Calculated properties

tetragonal Hg4S2TeSe (space group P-4m2, #115), Se_{Te} (q = 0) defect, 32-atom cell, chemical potentials of the pure elements by PBEsol -> formation energy -0.21 eV
niobium sulfide NbS2, V_{Nb} (q = 0) defect in a sheet, 36-atom simulation cell, S-rich chemical potentials by WC (remark: doubtful: it includes the strain energy of another functional's geometry) -> formation energy 2.89 eV
GaAs (space group R-3m), neutral Ga-on-As antisite, 28-atom cell, As-rich by MACE-MPA-0 (machine-learned potential) -> formation energy 1.23 eV
rhombohedral In2Ga2Se3Te (space group R3m, #160), Te_{Se} (q = 0) defect (site 3 of 3), 32-atom cell, chemical potentials of the pure elements by r2SCAN+D3(BJ) -> formation energy 0.38 eV
Al3GaO6 (space group R3), neutral O vacancy (site 1 of 2), 40-atom cell, from the pure elements by PBEsol+D3(BJ) (remark: doubtful: it includes the strain energy of another functional's geometry) -> formation energy 5.76 eV
beta-Zr2N2S, Zr_{i} (q = 0) defect, 40-atom cell, chemical potentials of the pure elements by PBEsol -> formation energy 3.83 eV
CuAu-ordered Ga2PAs (space group P-4m2), neutral As-on-P antisite, 32-atom cell, from the pure elements by PBE -> formation energy 0.13 eV
orthorhombic ordered ThSi0.5Ge0.5 (space group Pmc21, #26), V_{Th} (q = 0) defect (next to 4 Ge and 3 Si), 32-atom cell, chemical potentials of the pure elements by r2SCAN+rVV10 -> formation energy 3.65 eV
SnGe4Te5 (space group Cm), neutral Sn-on-Ge antisite (site 2 of 4), 30-atom cell, from the pure elements by PET-OMat-S (machine-learned potential) -> formation energy -0.34 eV
cubic perovskite SrTiO3, V_{O} (q = 0) defect, 40-atom cell, chemical potentials of the pure elements by PBE (remark: doubtful: it includes the strain energy of another functional's geometry) -> formation energy 5.21 eV
2H-WS2, V_{S} (q = 0) defect, 24-atom simulation cell, W-rich chemical potentials by r2SCAN+D3(BJ) -> formation energy 2.06 eV
trigonal GaAl2PAs2 (space group P3m1, #156), P_{i} (q = 0) defect, 24-atom cell, chemical potentials of the pure elements by SevenNet-0 (machine-learned potential) -> formation energy 2.10 eV
trigonal gallium aluminum arsenide GaAl2As3 (space group P3m1, #156), V_{Ga} (q = 0) defect (site 1 of 2), 36-atom cell, chemical potentials of the pure elements by PBE (remark: doubtful) -> formation energy 3.28 eV
trigonal Mg3Zn3S5Se (space group P3m1, #156), V_{Zn} (q = 0) defect (site 2 of 3), 48-atom cell, chemical potentials of the pure elements by MACE-MPA-0 (machine-learned potential) -> formation energy 3.71 eV
GeBiSbTe4 (space group R3m), neutral Sb vacancy, 28-atom cell, from the pure elements by LDA (remark: doubtful: it includes the strain energy of another functional's geometry) -> formation energy 1.59 eV
tetragonal ordered Hf0.5Zr0.5O2 (space group P-4m2, #115), V_{Hf} (q = 0) defect, 24-atom cell, chemical potentials of the pure elements by PBEsol (remark: doubtful: it includes the strain energy of another functional's geometry) -> formation energy 17.05 eV
rhombohedral ordered Sn0.125Ge0.25Si0.625 (space group R3m, #160), Ge_{Sn} (q = 0) defect, 32-atom cell, chemical potentials of the pure elements by PBE -> formation energy -0.44 eV
trigonal hafnium zirconium sulfide HfZr2S6 (space group P-3m1, #164), Zr_{Hf} (q = 0) defect, 36-atom cell, chemical potentials of the pure elements by r2SCAN+D3(BJ) -> formation energy 0.08 eV
trigonal SnSi2Ge3 (space group P3m1, #156), Si_{Ge} (q = 0) defect (next to 1 Si and 3 Sn), 24-atom cell, chemical potentials of the pure elements by PBEsol -> formation energy 0.06 eV
cubic Gd2O3, Li_{i} (q = 0) defect, 40-atom simulation cell, Gd-rich chemical potentials by PET-OMat-S+D3(BJ) (machine-learned potential) -> formation energy -0.37 eV
rhombohedral CsBe2BO3F2 (space group R32, #155), Cs_{i} (q = 0) defect, 36-atom cell, chemical potentials of the pure elements by SevenNet-0 (machine-learned potential) -> formation energy 1.27 eV
trigonal B6PN5 (space group P31m, #157), O_{i} (q = 0) defect, 36-atom cell, chemical potentials of the pure elements by r2SCAN+rVV10 -> formation energy 3.50 eV
triclinic SnGe4Si7 (space group P1, #1), Si_{i} (q = 0) defect, 24-atom cell, chemical potentials of the pure elements by PBEsol (remark: doubtful: it includes the strain energy of another functional's geometry) -> formation energy 3.06 eV
orthorhombic Al-Cu compound Al2Cu (space group Cmcm, #63), V_{Al} (q = 0) defect (next to 8 Al and 4 Cu), 36-atom simulation cell, Al-rich chemical potentials by MACE-MPA-0 (machine-learned potential) -> formation energy 0.08 eV